Calculated properties

Task: estimate the PET-MAD-S 1.6 (machine-learned potential) result for Au₄AgSr [P6̄m2, No. 187].
Answer: arithmetic mean of the Voigt and Reuss shear moduli 26.77 GPa, Young's modulus (Voigt–Reuss–Hill average) 73.08 GPa, elastic stiffness c11 117.8 GPa, elastic stiffness c12 65.95 GPa, elastic stiffness c13 75.41 GPa and elastic stiffness c33 155.9 GPa

Task: estimate the HSE06 result for AlB2-type TiB₂ [P6/mmm, No. 191].
Answer: density of states within about 0.4 eV of the Fermi energy 0.114 states/eV per atom

Task: estimate the RPA@r²SCAN result for AlNiPdHf [F4̄3m, No. 216].
Answer: formation energy per atom -0.67 eV per atom

Q: What does OFR2 give for Ni₃PtMn₂ [P4/mmm, No. 123]?
A: The density of states within about 0.4 eV of the Fermi energy is 1.082 states/eV per atom, the spin polarization P close to the Fermi level is 13.38 % and the largest local spin magnetic moment μ_spin is 3.360 μB.

Task: estimate the r²SCAN result for K2TiCl5 [P4/mmm].
Answer: formation energy per atom -2.07 eV per atom

Q: What does HISS give for CuIrZr₄ [P4/mmm, No. 123]?
A: The density of states within about 0.4 eV of the Fermi energy is 0.476 states/eV per atom.

Task: estimate the GGA-PBEsol result for Lu6InPbC2 [P4/mmm] (1 + 1 superlattice).
Answer: formation energy per atom -0.61 eV per atom

Task: estimate the LDA result for TaMoRh2 [P4/mmm] (1 + 1 superlattice).
Answer: density of states within about 0.4 eV of the Fermi energy 0.728 states/eV per atom

Task: estimate the GGA-PBEsol result for SnAg₂AsSe₂S₂ [P1, No. 1] (m/n superlattice, m = 2, n = 2).
Answer: average volume per atom 20.6 Å^3/atom

Task: estimate the TPSS result for ZrCuSiP [P4/nmm].
Answer: density of states within about 0.4 eV of the Fermi energy 0.192 states/eV per atom

Task: estimate the r²SCAN result for Li₂RbTlTeSe [P4mm, No. 99] (m/n superlattice, m = 1, n = 1).
Answer: electron band mass 0.49 m₀

Task: estimate the mBJ result for ZnMgPN₃ [Cm, No. 8] (m/n superlattice, m = 1, n = 1).
Answer: harmonic average of the effective mass of holes over crystal directions 1.108 m₀